amorphous In-Zn oxide (In:Zn = 1:5), Zn atom (bonded to 4 O; 3.21 Å from the defect) at interstitial H (charge -1; as a hydroxyl; nearest metals Zn at 2.5 Å, Zn at 2.5 Å, Zn at 2.6 Å, Zn at 2.7 Å and In at 2.9 Å) / LAK on r²SCAN geometries (remark: such values missed their lab check; a learned potential made the glass; it may ionize in a larger cell; metals trap two of the electrons, and in HSE06 such forms are almost never as stable as charge +1; includes a lasting rearrangement of the glass) / ⁶⁷Zn NMR quadrupolar coupling parameter C_Q 7.9 MHz
amorphous gallium zinc oxide with an atomic Ga:Zn ratio of 1:5, Zn atom (neighbours O at 1.91, 2.02 and 2.03 Å; H at 1.70 Å; nearest metal Zn at 2.79 Å; 1.7 Å from the defect) at an O vacancy holding two H (charge 0; as two H on metals; the missing O was bonded to 1 Ga and 3 Zn; nearest metals Ga at 1.8 Å, Zn at 2.0 Å, Zn at 2.7 Å, Zn at 2.8 Å and Zn at 3.1 Å) / r2SCAN meta-GGA (remark: such values missed their lab check; a learned potential made the glass) / ⁶⁷Zn NMR quadrupolar coupling parameter C_Q 18.3 MHz / EFG asymmetry parameter η 0.68
amorphous In-Zn oxide (In:Zn = 1:2), Zn atom (bonded to 4 O at 1.93 to 2.13 Å), defect-free, quenched sample 6 / r2SCAN meta-GGA (remark: such values missed their lab check; a learned potential made the glass) / ⁶⁷Zn NMR quadrupolar coupling parameter C_Q 19.6 MHz / EFG asymmetry parameter η 0.67
amorphous Ga-Zn oxide (Ga:Zn = 1:1), Zn atom (bonded to 4 O; 3.30 Å from the defect) at an O vacancy holding two H (charge 0; as two H on metals; the missing O was bonded to 2 Ga and 1 Zn; nearest metals Ga at 1.7 Å, Ga at 2.0 Å, Zn at 2.4 Å, Zn at 3.0 Å and Zn at 3.3 Å) / r2SCAN meta-GGA (remark: such values missed their lab check; a learned potential made the glass) / ⁶⁷Zn NMR quadrupolar coupling parameter C_Q -18.2 MHz / EFG asymmetry parameter η 0.86
amorphous gallium zinc oxide with an atomic Ga:Zn ratio of 1:2, Zn atom (bonded to 4 O; 2.68 Å from the defect) at an O vacancy holding one H (charge -1; as H on metal; the missing O was bonded to 3 Ga; nearest metals Ga at 1.5 Å, Ga at 1.9 Å, Ga at 2.0 Å, Zn at 2.5 Å and Zn at 3.4 Å) / LAK on r²SCAN geometries (remark: such values missed their lab check; a learned potential made the glass; it may ionize in a larger cell; metals trap two of the electrons, and in HSE06 such forms are almost never as stable as charge +1) / ⁶⁷Zn NMR quadrupolar coupling parameter C_Q 31.6 MHz
amorphous indium zinc oxide with an atomic In:Zn ratio of 1:3, Zn atom (bonded to 4 O at 1.89 to 2.08 Å) (the higher in coupling of 2 such), defect-free, quenched sample 6 / HSE06 on r²SCAN geometries (remark: such values missed their lab check; a learned potential made the glass; the sign means little, as η is near 1) / ⁶⁷Zn NMR quadrupolar coupling parameter C_Q -19.0 MHz